DFT results

According to DFT (r2SCAN), the (101) surface of chalcopyrite CuInS2 (I-42d) (ending in Cu over S, from the bulk band edges) has a CBM depth below vacuum of 4.89 eV. In experiments on CuInS2 (chalcopyrite, I-42d), the electron affinity is 4.04 eV.

At the hybrid DFT (HSE06) level, the (010) surface of RuYCaSrO6 (Pc) (O termination above O and Sr, from the bulk band edges) shows a CBM depth below vacuum of 3.56 eV.

According to r²SCAN+rVV10, the (010) surface of C9H11Cd2NO13 (P-1) (ending in half a plane of H2O2 over H, from the bulk band edges) has a CBM depth below vacuum of 4.09 eV.

At the DFT (r2SCAN) level, the (11-20) surface of ternary skutterudite Rh2Ge3Se3 (R-3) (Se termination above Ge, from the bulk band edges) shows a CBM depth below vacuum of 4.12 eV.

According to hybrid DFT (HSE06), the (100) surface of Er3LaS6 (P2_1/m) (S termination above Er, S and S, from the bulk band edges) (remark: 4f levels left out) has a CBM depth below vacuum of 3.92 eV.

According to hybrid DFT (HSE06), the (103) surface of AgCuCdGeSe4 (I-4) (ending in Ag over Se, from the bulk band edges) has a CBM depth below vacuum of 4.82 eV.

At the r²SCAN+U level, the (110) surface of CrCl2 (Pnnm) (Cl termination above Cl and 2 Cr, from the bulk band edges) shows a CBM depth below vacuum of 4.44 eV.

According to r²SCAN+U, the (10-10) surface of VSrBaF6 (P-31c) (Sr (out of SrVF2) termination above 2 F, VF2 (out of SrVF2) and 2 F, from the bulk band edges) has a CBM depth below vacuum of 0.12 eV.

According to r²SCAN+rVV10, the (010) surface of PbTl2GeS4 (P2_1/c) (Tl termination above S, 2 S (out of GeS2), Ge (out of GeS2), TlPb, S, S, TlPb, Tl, S, GeS2 and GeS2, from the bulk band edges) has a CBM depth below vacuum of 3.64 eV.

According to DFT (r2SCAN), the (001) surface of Sr2ZnO3 (Pnma) (ending in Sr over O, from the bulk band edges) has a CBM depth below vacuum of 0.46 eV.

According to DFT (r2SCAN), the (100) surface of Cu2SiS3 (Cmc2_1) (CuS termination above SiS, from the bulk band edges) has a CBM depth below vacuum of 3.52 eV.

According to r²SCAN+rVV10, the (010) surface of C10H12Br10S8 (P-1) (2 H termination above S, from the bulk band edges) has a CBM depth below vacuum of 4.35 eV.